Simulation summary

Task: estimate the r2SCAN meta-GGA result for LaI (lanthanum monoiodide) in R3̄m.
Answer: density ρ 5.15 g/cm3, atomisation energy per atom 3.78 eV per atom and total density of states (TDOS) at E_F 0.26 per eV per atom

Task: estimate the r2SCAN+rVV10 result for Dy₃TiBi₅ in P6₃/mcm.
Answer: density ρ 10.92 g/cm3, energy relative to the most stable decomposition products 60 meV per atom and total density of states (TDOS) at E_F 0.33 per eV per atom

Q: What does an optimally tuned hybrid (PBE-based) give for H₃₀Si₁₄C₆O₂₅ in P321?
A: The calculated difference between the minimum direct gap and the fundamental gap with the optimally tuned hybrid functional is 0.20 eV, the tuned fraction of short-range exact exchange is 42.7 % and the position variance ⟨r²⟩ − ⟨r⟩² of the tuning Wannier function is 1.15 Å².

Task: estimate the r2SCAN meta-GGA result for LuIr₂Si₂ in P4/nmm.
Answer: magnetization M 0.00 Bohr magnetons per atom

Task: estimate the DFT (PBE) result for Ta₄OsC₃ in P6₃/mmc.
Answer: V/N 12.6 Å^3/atom

Task: estimate the DFT (PBE) result for YSnP₂ in P4/nmm.
Answer: magnetization M 0.00 Bohr magnetons per atom

Q: What does HSE06 hybrid DFT give for Cs₂Ni₃S₄ in Fmmm?
A: The calculated bandgap energy is 2.41 eV.

Task: estimate the r2SCAN meta-GGA result for Li₄CaZnFe₄O₁₀ in P1.
Answer: formation energy from the elements -1.99 eV per atom

Task: estimate the r2SCAN+U result for K₃Cu₂Mn₂F₁₂ in P2.
Answer: formation energy from the elements -2.67 eV per atom

Task: estimate the r2SCAN+rVV10 result for 2H-barium nickel trioxide in P6₃/mmc.
Answer: bulk modulus 104 GPa

Task: estimate the r2SCAN+rVV10 result for K2MoCl6 in I4/mmm.
Answer: formation energy from the elements -1.75 eV per atom
When K2MoCl6 (Fm-3m) is measured, the formation enthalpy is -1475 kJ/mol (single crystal, 298 K).

Q: What does the RPA on formation and cohesion (on PBEsol's orbitals) give for BaPtZn in P6₃/mmc?
A: The energy of formation from the elements within the RPA is -0.67 eV per atom.

Q: What does r2SCAN+rVV10 give for K₃Ag₃F₁₃ in P1?
A: The density ρ is 3.87 g/cm3, the energy relative to the most stable decomposition products is 33 meV per atom and the atomisation energy per atom is 3.08 eV per atom.

Task: estimate the r2SCANh result for Li₁₅Sb₂As₃ in Cmcm.
Answer: V/N 17.4 Å^3/atom

Q: What does r2SCAN meta-GGA give for CuZn₂GaS₄ in I4̄2m?
A: The formation energy from the elements is -0.84 eV per atom.

Q: What does PBEsol+DMFT at 600 K give for Ruddlesden-Popper Sr₂MoO₄?
A: The percentage of magnetic-ion-derived states at the poorer edge of the DMFT gap E_g, reported as 0 if E_g is zero or set by a wide band is 0.0 %.